Q: What does HSE06 + spin-orbit coupling give for holes in BiTeSe in C2/m?
A: The maximum S²σ/τ at room temperature is 15 ×10¹⁰ W/(m K² s), the maximum S²σ/τ at 600 K is 37 ×10¹⁰ W/(m K² s) and the maximum S²σ/τ at 900 K is 58 ×10¹⁰ W/(m K² s).